Calculated properties

monoclinic MnCuP4 (P2/m) by r2SCAN (remark: without LO-TO splitting) → highest-frequency Γ mode without LO–TO splitting 466 cm^-1
tetragonal AgIn3As2Te2 (P-4m2) by PBEsol (remark: without LO-TO splitting) → highest-frequency Γ mode without LO–TO splitting 207 cm^-1
tetragonal Ti2ZnPb (P4/mmm), at the lattice parameters of Ti2ZnGa by LDA (remark: without LO-TO splitting) → highest-frequency Γ mode without LO–TO splitting 358 cm^-1
AgCuHgSnSe4 (I-4) by PET-OMAD-S (machine-learned potential) (remark: without LO-TO splitting) → highest-frequency Γ mode without LO–TO splitting 217 cm^-1